First-principles data

HSE06 predicts that a Hg_Al center (site 2 of 3) in ScIn2Al3N6 (Cm) (1 in every 9 substituted) has a theoretical maximum gap around the Fermi energy of 1.406 eV, a theoretical occupied-unoccupied gap of 0.453 eV, a net μ_spin per cell of 1 Bohr magnetons and a largest local magnetic moment (spin contribution) of 0.356 Bohr magnetons.
r2SCAN gives Ta substituting for Hf (site 2 of 3) in Hf3TiIn (Cmcm) (3.33% Ta) an electronic DOS in a window of about ±0.4 eV centered on the Fermi energy of 0.911 states/eV per atom.
GAM gives Zr3Ni4Ge2Si2 (Immm) an enthalpy of formation of -0.9 eV per atom.
r2SCAN gives the Mo2VO6(001) surface (P42/mnm) (t_film = 4.2 Å) a VBM depth below vacuum of 5.1 eV.
PBEsol gives MgRuO3 (P6322) a single-crystal elastic constant C33 of 480.6 GPa, a single-crystal elastic constant C44 of 54.22 GPa, a maximum zone-centre vibrational frequency of the computational cell of 674.0 cm-1, a Poisson's ratio from the Hill-averaged bulk and shear moduli of 0.286, a polycrystalline longitudinal elastic wave velocity v_l of 6.479 km/s and a S-wave velocity of the polycrystalline material of 3.547 km/s.
TM predicts that a Si_C center in Lu3TlC (Pm-3m) (1 in every 8 substituted) (remark: doubtful: it includes the strain energy of another functional's geometry) has an energy of substitution of 2.7 eV.
r2SCAN predicts that a W_Ta center in TaO2F (Ima2) (1 in every 8 substituted) (remark: doubtful: the moment doesn't fit the electron count, so bands are partly filled on this k-mesh) has a net μ_spin per cell of 0.788 Bohr magnetons and a largest local magnetic moment (spin contribution) of 0.456 Bohr magnetons.
PBEsol gives ordered In0.8Ga0.2As (R3m) a single-crystal elastic constant C44 of 24.89 GPa, a Poisson's ratio from the Hill-averaged bulk and shear moduli of 0.291, a H_V (empirical estimate) of 4.212 GPa, a polycrystalline longitudinal elastic wave velocity v_l of 4.136 km/s, a S-wave velocity of the polycrystalline material of 2.246 km/s and an elastic Debye temperature θ_D of 248.3 K.
mBEEF predicts that the (11-20) surface of LiBaBi (P63/mmc) (12.4 Å film) has a VBM depth below vacuum of 3.4 eV.
r2SCAN-L gives a Zn_Al center in TaIrAl2 (P4/mmm) (1 in every 16 substituted) an electronic DOS in a window of about ±0.4 eV centered on the Fermi energy of 0.252 states/eV per atom.
WC predicts that the Ta2RuN3(10-10) surface (P-62m) (t_film = 4.4 Å) (remark: doubtful: it includes the strain energy of another functional's geometry) has a surface energy σ of 3.5 J/m².
PET-OMat-S (machine-learned potential) gives Nb3B2 (P4/mbm) a volume of 13 Å3/atom.